KHg2 in Imma, neutral V_Hg center, K-rich environment, 24 atoms per supercell by r2SCAN -> formation energy 0.03 eV
La3AgSiS7 in P63, neutral Ar_i center, 24-atom cell, chemical potentials of the pure elements by PET-OMat-S (machine-learned potential) -> formation energy 3.00 eV